First-principles data

At the RPBE ΔSCF on r2SCAN+rVV10 geometries level, a surface Mo atom (bonded to 2 O and 10 Mo, and to N of the adsorbate; 1.0 Å below the adsorbate-free surface's top heavy atom) beside reacted Hf(NMe2)4 (split into C6H18HfN3 (on Mo and O) and C2H6N (on Mo)) on Mo(110)-(2×1)-O (θ = 1/2, 3-fold hollow sites) (adsorbed at an areal density of 0.89/nm²) (remark: its lab check passed, but had no case like this; other products may be lower) shows a Mo 3d5/2 core-electron binding energy (CEBE) from E$_F$ on a scale anchored to one measured line of 228.36 eV and a Mo 3d5/2 binding energy shift relative to the substrate peak of 0.46 eV.